Computed values

low-density a-InGaZnO4 model with ρ = 5.53 g·cm⁻³, O atom (neighbours Ga at 1.82 Å (which has 4 O), Ga at 1.89 Å (4 O), In at 2.18 Å (6 O); 2.99 Å from the defect) at an O vacancy holding one H (charge +1; as H on metal; the missing O was bonded to 1 Ga and 2 Zn; nearest metals Ga at 1.7 Å, Zn at 2.0 Å, Ga at 3.0 Å, Zn at 3.1 Å and Ga at 3.7 Å) | r2SCAN (remark: not checked against measurements; a learned potential made the glass; without the cell's charged background, about 0.2 eV higher per unit of positive charge; with the core hole its sign may differ) | initial-state O 1s core-level binding energy shift relative to the O average in the defect-free film: 0.18 eV | defect-induced initial-state shift in the O 1s binding energy of the same atom: 0.27 eV